Formula	Symmetry	Theory	Optical dielectric constant (real part, 633 nm)	Imaginary part of the dielectric function at 633 nm
Sc4ZrIr5	#123	r²SCAN	-6.1	14
PtBi4	#15	r²SCAN+rVV10	-0.93	25